DFT results

Ir(111), with a quarter layer of O in fcc hollows (2×2), surface Ir atom (bonded to 9 Ir, and to Cl of the adsorbate; 1.2 Å below the adsorbate-free surface's top heavy atom) beside intact adsorbed Si2Cl6, coverage 0.98 per nm² by r²SCAN+rVV10 (remark: at best metastable, as a reacted form is lower) => smallest bond length d(Ir–Ir) 2.70 Å, upper end of the Ir–Ir bond-length range 2.73 Å, Ir–Cl(ads) bond length 2.71 Å